First-principles data

According to PBEsol+DMFT, palladium at the molybdenum position in wolframite-type nickel molybdate (1-in-4 replacement) has a largest lasting moment of a d shell in the paramagnet of 1.594 μB and a largest instantaneous moment of a d shell of 1.741 μB.

At the PBEsol+DMFT level, cubic Nb3 Te1 (Pm-3n) shows a largest lasting moment of a d shell in the paramagnet of 0.059 μB, a largest instantaneous moment of a d shell of 1.736 μB and a mass enhancement of the quasiparticles of 1.100.

At the DFT-HSE06 level, a neutral silver monovacancy in cubic Ag3 Se4 V1 (P-43m) (32-atom host supercell, chemical potentials taken from the elemental phases) (remark: doubtful: it includes the strain energy of another functional's geometry) shows a defect formation energy of 0.92 eV.

According to WC, rhombohedral C4 Nb3 W1 (R-3m) (remark: doubtful: it includes the strain energy of another functional's geometry) has an energy of formation of -0.48 eV/atom.

According to r2SCAN+rVV10, the (110) surface plane of super-Cmcm indium antimonide (8.7 Å thick film) (remark: doubtful: it includes the strain energy of another functional's geometry) has a surface energy of 0.66 J/m2.

At the DFT-r2SCAN level, silver at the gallium position in gallium antimonide (12.5% Ag doping) (remark: doubtful) shows a net spin moment of the cell of 0.344 μB and a largest spin moment on one atom of 0.037 μB.

According to SevenNet-l3i5 (machine-learned potential), a neutral nickel monovacancy in orthorhombic Co1 Ni1 Ru1 V1 (Pmmm) (32-atom host supercell, chemical potentials taken from the elemental phases) has a defect formation energy of 1.58 eV.

According to DFT-PBEsol, the (001) surface plane of orthorhombic Ge1 La1 Pt2 (Cmcm) (12.5 Å thick film) has a computed band gap of 0.00 eV.

According to DFT-HSE06, TiSi2C3 (Cm) has a lattice constant a of 16.61 Å, a lattice constant b of 3.164 Å and a lattice constant c of 5.075 Å.

According to DFT-HSE06, orthorhombic Ge1 Nb1 Ni1 (Pnma) has a density of states within about 0.4 eV of the Fermi level of 0.397 states/eV per atom.

At the r2SCAN+SOC level, the (10-10) surface plane of beta-diniobium carbide (20.2 Å thick film) (remark: doubtful: it includes the strain energy of another functional's geometry) shows a surface energy of 3.09 J/m2.

At the DFT-HSE06 level, the (10-10) surface of ThNF (R-3m) (4.6 Å film) shows an ionization energy of 4.20 eV.

According to DFT-r2SCAN, iron at the aluminum position in cubic Al1 Pd1 (P2$_{1}$3) (1-in-16 replacement) has a substitution energy of 1.98 eV.

According to HSE06+D3(BJ), a nanosheet of trigonal Br1 Sb1 Te1 (P3m1) (2 ML) (remark: doubtful) has an ionization energy of 6.70 eV.

According to DFT-PBEsol, the (100) surface plane of orthorhombic Pd1 Rb2 Se2 (Immm) (3.8 Å thick film) has a work function of 3.39 eV.

At the DFT-PBEsol level, a neutral magnesium antisite on the nickel site in cubic Mg1 Ni4 Pr1 (F-43m) (24-atom host supercell, chemical potentials taken from the elemental phases) shows a defect formation energy of 1.10 eV.

According to DFT-PBEsol, hafnium at the titanium position in rhombohedral Al2 Bi1 O6 Ti1 (R3) (1-in-4 replacement) has a density of states within about 0.4 eV of the Fermi level of 0.306 states/eV per atom, a spin polarisation near the Fermi level of 87.80 %, a net spin moment of the cell of 3.971 μB and a largest spin moment on one atom of 0.877 μB.

According to rev-vdW-DF2, triclinic Pt1 Sn1 Ta4 Te12 (P-1) has an energy of formation of -0.28 eV/atom.

According to SCAN, tetragonal Hf1 Mo1 Si4 Ti4 (P4/m) (remark: doubtful: it includes the strain energy of another functional's geometry) has an energy of mixing from Hf5MoSi4 and Ti5MoSi4 in the P4/m structure of 27.05 meV/atom.

At the DFT-PBEsol level, a (110) film of Rh5CoAl4 (about 8 Å thick, with Cu for the outermost Al) shows a density of states within about 0.2 eV of the Fermi level of 0.875 states/eV per atom, a spin polarisation near the Fermi level of -14.28 % and a largest spin moment on one atom of 2.132 μB.

At the PET-MAD-S 1.6 (machine-learned potential) level, a neutral titanium monovacancy (site 1 of 3) in triclinic N2 Ti5 (P-1) (28-atom cell, N-rich growth conditions) shows a defect formation energy of 1.72 eV.

At the DFT-HSE06 level, the (100) surface of SrTe3 (P-421m) (7.8 Å film) shows a computed band gap of 1.77 eV.

According to DFT-r2SCAN, the (110) surface plane of orthorhombic Co1 Fe5 Pt4 (Pmmm) (6.5 Å thick film) (remark: doubtful: this method may have relaxed the cell to another structure than the given one) has a net moment of 2.02 μB/atom.

At the optB88-vdW level, a nanosheet of rhombohedral hafnium disulfide (R-3m) (2 ML) shows a mean electron mass of 0.41 m_e.